DFT results

| Crystal | Symmetry | Case | Method | Theoretical band gap [eV] |
|---|---|---|---|---|
| (010)-oriented SrCuInSe₃ surface | P2₁/m, #11 | 6.1 Å film | hybrid DFT (HSE06) | 1.77 |